{"compound": "CaIr2Si2", "space_group": "I4/mmm", "method": "r2SCAN+rVV10", "volume [Å³ per atom]": 17}
{"compound": "SrAlSiH", "space_group": "P3m1", "method": "r2SCAN+rVV10", "volume [Å³ per atom]": 19}